HZO (HfZrO4) (Pc), complex formed by Hf-site La and Hf-site Ga, polar orthorhombic phase, Hf and Zr in alternate (001) planes, charge -1, spin 1/2, about C1 symmetry, nucleus: Hf with 7 O at 2.07 to 2.19 Å, 2.13 Å from the atom with the most spin; hybrid DFT (HSE06) (remark: this charge is never the stable one; the isotropic part lacks core polarization); A_iso(¹⁷⁷Hf) -11.9 MHz; dipolar ¹⁷⁷Hf hyperfine coupling constant T (A∥ = a_iso + 2T) -0.37 MHz
hydroxylated anatase TiO2(001), with 4.7 terminal OH per nm², reaction O-H* + O-Ti(NEt2)3* → (O)2Ti(NEt2)2* + HNEt2 (later ligand exchange; following O-H* + Ti(NEt2)4 → O-Ti(NEt2)3* + HNEt2; the grafted Ti is bonded to one O of the surface), 1.28 nm² cell; rev-vdW-DF2//r2SCAN+rVV10 (remark: not checked against measurements; may be largely strain); E_rxn to fully separated products -0.05 eV; reaction energy to the adsorbed products, before desorption -0.21 eV; E_des of the gaseous product 0.16 eV
melt-quenched amorphous InGaZnO4 (quench rate 3 K/ps), Zn atom (bonded to 4 O and 1 H; to 4 O without the defect; 1.84 Å from the defect) at an O vacancy with one H 3.4 Å away (charge -1; as H on metal; the missing O was bonded to 2 Ga and 2 Zn; the metals nearest to the vacant site are Zn at 1.3 Å, Zn at 1.6 Å, Ga at 2.3 Å, In at 2.8 Å and Ga at 3.2 Å); HSE06 on r2SCAN geometries (remark: such values missed their lab check; a learned potential made the glass; it may ionize in a larger cell; metals trap two of the electrons, and in HSE06 such forms are almost never as stable as charge +1); ⁶⁷Zn quadrupole coupling constant (C_Q) -10.5 MHz
single Co adatom on one pseudomorphic layer of Pd grown on Cu(100); transition-state theory on RPBE (remark: not checked against measurements; the adatom is partly embedded, or the surface buckles under it; probably depends on the cell's size; the added element's arrangement is assumed; the prefactor is assumed, and may be tenfold off); jump rate per path along the easiest diffusion direction at 25 °C 24000 s⁻¹; jump rate per path along the easiest diffusion direction at 100 °C 1.5e+06 s⁻¹; jump rate per path along the easiest diffusion direction at 250 °C 1.7e+08 s⁻¹; jump rate per path along the easiest diffusion direction at 400 °C 2.6e+09 s⁻¹
gallium nitride (GaN), complex formed by the Ga vacancy and N-site S, total spin moment of 3 μB in the +1 charge state and 2 μB in the 0 charge state, with a metastable structure in the 0 charge state; DD-r2SCAN (remark: the spin is unsure; from an extrapolated curve; such barriers missed their lab check, and real ones can be far lower); classical barrier for electron capture at charge state +1 (configuration-coordinate diagram) 1.04 eV; height of the crossing point above the initial-state minimum in the configuration coordinate diagram, hole capture at q = 0 0.33 eV
hexagonal La2O3 (P-3m1), Ti on La's site, charge 0, spin 1/2, about Cs symmetry, nucleus: La with 7 O at 2.37 to 2.79 Å, 3.95 Å from the atom with the most spin, mean of 2 alike; PBEsol on HSE06 geometries; net unpaired spin inside the atomic Voronoi polyhedron 0.010 electrons
Si(100)-(2×1) with the dangling bond of every dimer atom saturated by one F, O atom (in O2Ru; bonded to Ru, and to Si of the surface) of reacted RuO4 (split into O2Ru (on Si) and 2 × O (on Si)), surface coverage 0.85 nm⁻²; PBEsol ΔSCF on r2SCAN+rVV10 geometries (remark: its lab check passed, but had no case like this; other products may be lower; less sure, as electrons probably drifted into a level that the hole pulls down); O 1s core ionization energy (relative to the vacuum level of the surface with no adsorbate, calibrated using one experimental peak) 537.08 eV
Si0.5Ge0.5(100) with Si-bonded OH and Ge-bonded H on each dimer, placed on alternate sides of the row, recoil ejection of Si(OH) from the surface, 8.413 eV recoil along the outward surface normal applied to Si(OH) as a unit, 2 Si-Si and 1 Si-Ge surface bonds, Si 2.18 Å beneath the topmost atom, 1.22 nm² supercell, T = 0 K, single MD trajectory; r2SCAN molecular dynamics; vertical displacement of Si(OH) at 103.29 fs 3.51 angstrom; vertical displacement of Si(OH) at 130.29 fs 4.00 angstrom